Hf and Sc on each other's sites in ScHf3C2S2 in P3m1 (charge: 0) was studied in r²SCAN, where its formation energy of a close antisite pair equals -0.30 eV. Within HSE06, the Mg<sub>2</sub>CdO<sub>3</sub>(33-1) surface in Cc, monoclinic (terminated by O over Mg<sub>2</sub>CdO, from the bulk band edges) is found to have a valence band maximum below the vacuum level of 6.63 eV. Within r²SCAN, Zr<sub>2</sub>ON<sub>2</sub> in P1, triclinic is found to have a V/N of 13.1 Å³/atom. Within HSE06, a random alloy of Cu2Cd0.333Mg0.667SiSe4 in Pmn21 is found to have a calculated bandgap of 1.91 eV. Se on Sn's site in α-SnSe in Pnma was studied in r2SCAN+rVV10 with HSE06 band edges (remark: further charges may be stable), where its E<sub>ZPL</sub> (hole capture, initial charge -2) equals 0.56 eV, its Franck–Condon relaxation energy on hole trapping by the -2 charge state equals 0.12 eV, its luminescence peak if a centre of charge -2 captures a hole radiatively equals 0.44 eV and its free-to-bound emission linewidth at room temperature (hole capture in charge state -2) equals 0.18 eV. Within r2SCAN with HSE06 band edges, Si<sub>Zr</sub> in reidite (ZrSiO<sub>4</sub>) is found to have a (2+/3+) triple donor level above the valence band of 1.01 eV, a (2+/3+) triple donor level below the conduction band of 4.97 eV, a (0/2+) transition level above the valence band of 1.55 eV, a (0/2+) transition level below the conduction band of 4.43 eV, a (1−/0) acceptor level above the valence band of 4.50 eV and a (1−/0) acceptor level below the conduction band of 1.48 eV. Cd on S's site in Mg5CdS6 in C2/m (site 4i at 0.24 0 0.76) was studied in r2SCAN with HSE06 band edges (remark: further charges may be stable), where its unpaired electron count at charge +2 equals 0.00 and its unpaired electron count at charge +1 equals 1. Within HSE06, Al on Hf's site in Ca2HfO4 in Pbam (remark: further charges may be stable) is found to have a (1−/1+) transition level above the valence band of 0.92 eV and a (1−/1+) transition level below the conduction band of 4.55 eV. Within r²SCAN, the Sr<sub>2</sub>Rh<sub>3</sub>IrSb<sub>4</sub>(101) surface in P-4m2, tetragonal (terminated by a half layer of Sr over IrSb) is found to have a vacuum work function of 3.13 eV. wurtz-kesterite Ag<sub>2</sub>ZnSiS<sub>4</sub> was studied in r²SCAN, where its Si–S nearest-neighbor distance equals 2.13 Å, its Zn–S nearest-neighbor distance equals 2.32 Å and its Ag–S nearest-neighbor distance equals 2.51 Å. the U<sub>3</sub>Ni<sub>4</sub>Si<sub>4</sub>(011) surface in Immm, orthorhombic (terminated by a half layer of U over Ni and Si) was studied in r²SCAN, where its local moment on the uranium atoms nearest the surface equals 2.55 Bohr magnetons. Within r2SCAN+U, a statistically disordered mixed crystal of Ni<sub>0.5</sub>Zn<sub>0.5</sub>CO<sub>3</sub> in R-3c, rhombohedral is found to have an average Ni–O nearest-neighbor distance of 2.08 Å and an average Zn–O nearest-neighbor distance of 2.10 Å. the Ga<sub>7</sub>AlSb<sub>8</sub>(110) surface in F-43m, cubic (terminated by Ga<sub>4</sub>Sb<sub>4</sub> over Ga<sub>3</sub>AlSb<sub>4</sub>, from the bulk band edges) was studied in r2SCAN+rVV10, where its valence band maximum below the vacuum level equals 4.72 eV. Ho<sub>Ba</sub> in BaSnS<sub>3</sub> in Pnma, orthorhombic (growth conditions most conducive to defect formation) was studied in r2SCAN+rVV10 with HSE06 band edges (remark: further charges may be stable), where its defect formation energy at mid-gap equals 0.28 eV. The (0001) surface of LaNi2Rh3 in P6/mmm (ending in 3 Rh over LaNi2) was studied in r²SCAN, where its vacuum work function equals 5.14 eV. Within r²SCAN, the B19 VPt(100) surface (terminated by VPt over VPt) is found to have a surface energy of 2.27 J/m². Within r²SCAN, the (110) surface of PuB6 in Pm-3m (ending in half a plane of PuB2 over 2 B) is found to have a surface energy of 2.02 J/m². Within RPA+ on r2SCAN's orbitals, Rb migration by the vacancy mechanism in RbCl (rock-salt, charge -1) is found to have a migration energy for a nearest-neighbour jump of 4.68 Å of 0.69 eV. A neutral Pb vacancy in LaPrMgPb in F-43m (Pb-rich) was studied in r²SCAN, where its formation energy before relaxation equals 2.75 eV. A statistically disordered mixed crystal of Fe<sub>0.733</sub>Ta<sub>0.267</sub>B in Cmcm, orthorhombic was studied in r²SCAN, where its mean absolute spin magnetic moment within Fe atomic spheres equals 2.27 Bohr magnetons. Ba<sub>Hf</sub>–Sn<sub>Hf</sub> in m-HfO<sub>2</sub> was studied in HSE06 (remark: some electrons of Ba_Hf–Sn_Hf(-4) may be the host's own; the host may rearrange around Ba_Hf–Sn_Hf(-4); shallow levels aren't counted), where its minimum stable defect charge q equals -4 e. Within r2SCAN with HSE06 band edges, C<sub>O</sub> in ZnGaON in Pca2<sub>1</sub>, orthorhombic (host decomposition products as atomic reservoirs) is found to have a ΔE<sub>f</sub>(q = +2) with the Fermi energy at the VBM of 3.12 eV, a ΔE<sub>f</sub>(q = +1) with the Fermi energy at the VBM of 3.28 eV, a ΔE<sub>f</sub>(q = 0) with the Fermi energy at the VBM of 4.25 eV, a ΔE<sub>f</sub>(q = -1) with the Fermi energy at the VBM of 6.01 eV and a ΔE<sub>f</sub>(q = -2) with the Fermi energy at the VBM of 8.61 eV. the Ba<sub>7</sub>Ir<sub>6</sub>O<sub>19</sub>(111) surface in C2/m, monoclinic (terminated by O over Ba, from the bulk band edges) was studied in r²SCAN, where its electron affinity equals 2.88 eV. the CaCu5-type YCo<sub>5</sub>(10-10) surface (terminated by Co over 2 Co and, on the other side, terminated by YCo over Co) was studied in r²SCAN, where its γ<sub>avg</sub> equals 1.88 J/m² and its average isotropic surface stress (positive = tensile) equals 1.3 N/m.